DFT results

KHSO4 [P21/c] | MACE-MPA-0 (machine-learned potential) | ΔH_f -1.73 eV/atom [experiment: KHSO4 (Pbca): formation enthalpy -1160.6 kJ/mol, or -1.7184 eV/atom (298.15 K)]
MoCrO6 [Amm2] | r²SCAN+rVV10 | ΔH_f -1.78 eV/atom
Li2CdSn [Fm-3m] | PET-MAD-S 1.6 (machine-learned potential) | ΔH_f -0.33 eV/atom
CsTlP2S6 [Imm2] | PBEsol | ΔH_f -0.52 eV/atom
ZrSnSe4 [P-3m1] | PET-MAD-S 1.6 (machine-learned potential) (remark: doubtful: it includes the strain energy of another functional's geometry) | ΔH_f -0.99 eV/atom
ZnSiN2 [P3m1] | revPBE | ΔH_f -0.46 eV/atom
Ba2OI2 [Cmmm] | RPBE | ΔH_f -2.18 eV/atom
BAl2As2Sb [Cm] | MACE-MPA-0+D3(BJ) (machine-learned potential) | ΔH_f -0.01 eV/atom